Computed values

bare Mo(110) versus α-cristobalite SiO2(101) with 4.9 NH2 per nm², initial uptake of MoCl5 after the inhibitor (dimethylamino)trimethylsilane (100 Pa; a layer with a one-molecule gap in each cell wherever it stays), precursor at 10 Pa | transition-state theory on rev-vdW-DF2//r²SCAN+rVV10 (no better than guessing on published processes) (remark: this method missed its lab check on sticking probabilities; first steps on ideal surfaces, not a film's selectivity; the slab has a lower form; this approach missed its lab check on selectivity; uptake on Mo(110) may be too high) | log10 of the uptake rate on Mo(110) over that on aminated cristobalite (250 °C): 0.0 | log10 of the uptake rate on Mo(110) over that on aminated cristobalite (400 °C): 0.1 | log10 of the uptake rate on Mo(110) over that on aminated cristobalite (550 °C): 0.7